Simulation summary

HSE06 hybrid DFT gives SrAuBi (space group P63mc) a calculated band gap of 0.0 eV.
DFT (PBEsol) predicts that Ta<sub>3</sub>VCr<sub>7</sub>Al (space group P3m1) has an electronic density of states near the Fermi level (within about 0.4 eV) of 0.835 states/eV per atom.